Computed values

Formula, System, Theory, Bader effective charge of ruthenium in the ground state [e], "Bader charge on core-ionised Ru, counting the hole's positive charge [e]"
"Ru(0001), with a quarter layer of O in hcp hollows (2×2)", "surface Ru atom (bonded to 9 Ru, and to Cl of the adsorbate; 1.2 Å below the adsorbate-free surface's top heavy atom; one of 2 alike) beside intact adsorbed AlMeCl2, coverage 0.99 per nm²", r2SCAN on r2SCAN+rVV10 geometries, 0.08, -0.20